cyclo[CCH2CH2CHCHCH2CH2CH]* → cyclo[CCH2CH2CCHCH2CH2CH]* + H* on Ir(211) by rev-vdW-DF2 (remark: this method missed its lab check) -> reaction barrier measured from the adsorbed reactant 0.25 eV
reaction MoBr* → Mo* + Br* on Mo/N-terminated β-Mo2N(001) by r2SCAN+rVV10//rev-vdW-DF2 (remark: the same calculation in rev-vdW-DF2 missed its lab check) -> reaction barrier measured from the adsorbed reactant 0.35 eV
the reaction CHCO* → CHC* + O* on Ru(0001) precovered with 11.8 O per nm², 1.02 nm² cell by rev-vdW-DF2 (remark: this method missed its lab check on clean surfaces' barriers; an adsorbed state may be short-lived) -> reaction barrier measured from the adsorbed reactant 2.47 eV
HF* + * → F* + H* on Rh(211), with * a surface site by r2SCAN+rVV10//rev-vdW-DF2 (remark: the same calculation in rev-vdW-DF2 missed its lab check; the slab's lower magnetic state isn't used) -> reaction barrier measured from the adsorbed reactant 0.34 eV, apparent activation energy relative to the gas-phase reactant -0.11 eV
bond scission of adsorbed HCN that gives CH* and N* on cobalt (0001) by rev-vdW-DF2 (remark: this method missed its lab check) -> reaction barrier measured from the adsorbed reactant 1.21 eV, apparent activation energy relative to the gas-phase reactant -0.70 eV
bond cleavage in adsorbed (CH3)3CNH yielding (CH3)3CN* + H* on the Mo/Si termination of tetragonal MoSi2(110) by rev-vdW-DF2 (remark: this method missed its lab check) -> reaction barrier measured from the adsorbed reactant 0.66 eV
bond-breaking step that turns adsorbed C2H5 into adsorbed C2H4 plus hydrogen adatom on Al/Ir-terminated IrAl(110) by r2SCAN+rVV10//rev-vdW-DF2 (remark: the same calculation in rev-vdW-DF2 missed its lab check) -> reaction barrier measured from the adsorbed reactant 0.49 eV
*SiH2OH → *SiH2 + *OH on the Si-terminated (110) facet of Mo3Si by RPBE//rev-vdW-DF2 -> reaction barrier measured from the adsorbed reactant 0.31 eV
decomposition of adsorbed COH to adsorbed OH and adsorbed atomic carbon on Co/Si-terminated CoSi(100) by RPBE//rev-vdW-DF2 -> reaction barrier measured from the adsorbed reactant 1.23 eV
CH2NH2* → CH2* + NH2* on N/Ti-terminated TiN(100) by RPBE//rev-vdW-DF2 -> reaction barrier measured from the adsorbed reactant 1.43 eV
dissociation of adsorbed Ta(CH3O)2N to adsorbed Ta(CH3O)N and CH3O on N-terminated ε-TaN(10-11) by r2SCAN+rVV10//rev-vdW-DF2 (remark: the same calculation in rev-vdW-DF2 missed its lab check; an earlier saddle may be higher) -> reaction barrier measured from the adsorbed reactant 1.01 eV
bond scission of adsorbed CH3CH(CH3)NCH that gives CH3CH(CH3)NC* and H* on nickel (111) by rev-vdW-DF2 (remark: this method missed its lab check) -> reaction barrier measured from the adsorbed reactant 0.76 eV
reaction TiCpCl2* → TiCpCl* + Cl* on Si-terminated C49-TiSi2(021) (axes a < c < b) by RPBE//rev-vdW-DF2 (remark: the surface itself rearranges; a much lower path may exist) -> reaction barrier measured from the adsorbed reactant 0.61 eV
TiSi(210) surface reaction SiClI* → SiCl* + I* (Si-terminated slab, cell edges b < c < a) by optB88-vdW//rev-vdW-DF2 (remark: the same calculation in rev-vdW-DF2 missed its lab check) -> reaction barrier measured from the adsorbed reactant 0.09 eV
Al(N(CH3)2)3F* → Al(N(CH3)2)3* + F* on the Al-terminated Al3Ti(110) surface by optB88-vdW//rev-vdW-DF2 (remark: the same calculation in rev-vdW-DF2 missed its lab check) -> reaction barrier measured from the adsorbed reactant 0.62 eV
I atom transfer from adsorbed SiH2I to the Si-terminated CoSi2(111) surface, leaving SiH2* by rev-vdW-DF2 (remark: this method missed its lab check) -> reaction barrier measured from the adsorbed reactant 0.03 eV